K2Mg2O7Si2 [P-31m, no. 162], (10-10) slab, film thickness 8.8 Å
functional: r2SCAN+rVV10
electron affinity: 0.58 eV